DFT results

Formula; System; Functional; Remark; Result
freestanding ZrO2 membrane with (100) faces and 6 cation layers, derived from the monoclinic P21/c polymorph; each surface carrying 1 added HF per 28 Å²; r2SCAN+rVV10; "not checked against measurements; sensitive to the arrangement of H; the k-mesh can miss a band edge"; "ionisation energy (mean of both faces) 8.26 eV; electron affinity (mean of both faces) 3.98 eV; calculated band gap (counting any surface states) 4.29 eV"
isolated slab with 6 metal-atom layers built from bulk ferroelectric Pca21 Hf0.5Zr0.5O2 in the (100) orientation; polar axis c, Hf and Zr in alternate planes, 1×2 cell, bare, doped with 2 N for O and 1 O vacancy per 51 Å² cell, dopants in the second cation layer at the face with the lower vacuum level before doping; r2SCAN+rVV10; "not checked against measurements; the k-mesh can miss a band edge"; "ionisation energy (face with the higher vacuum level before doping) 7.36 eV; ionisation energy (face with the lower vacuum level before doping) 7.36 eV; electron affinity (face with the higher vacuum level before doping) 3.43 eV; electron affinity (face with the lower vacuum level before doping) 3.44 eV; calculated band gap (counting any surface states) 3.92 eV"
antipolar o-HfO2 (100) film (Pbca, freestanding, 6 cation layers thick); (a, b, c) = (10.0, 5.2, 5.0) Å for indexing, 2:1 F-for-O exchange on both faces, 2 O replaced per face per 26 Å² cell; r2SCAN+rVV10; "not checked against measurements; the k-mesh can miss a band edge"; "ionisation energy (mean of both faces) 7.58 eV; electron affinity (mean of both faces) 2.95 eV; calculated band gap (counting any surface states) 4.63 eV"
free-standing (0001) film of 8 cation layers cut from layered hexagonal (P63/mmc) AlN; 3.3 x 3.3 x 4.1 Å reference cell for hkl, uncovered surfaces; HSE06 on r2SCAN+rVV10 geometries; "this method missed its lab check; the k-mesh can miss a band edge"; ionisation energy (from the bulk band edge, mean of both faces) 5.46 eV